Calculated properties

SevenNet-l3i5 (machine-learned potential) gives CoFeBaP2 [F222, No. 22] a heat of formation of -0.87 eV/atom.
HSE06 predicts that PdMoWV [I4mm, No. 107] (remark: doubtful: it includes the strain energy of another functional's geometry) has a heat of formation of -0.07 eV/atom.
AM05 predicts that CaMnSb2 [P4/nmm] has a magnetic moment of 0.00 μB/atom.
PET-OMAD-S (machine-learned potential) predicts that Hf2Nb2WC5 [R-3m] has a total energy with respect to the R3m configuration with 20% unlike-atom pairs of -26.86 meV atom⁻¹.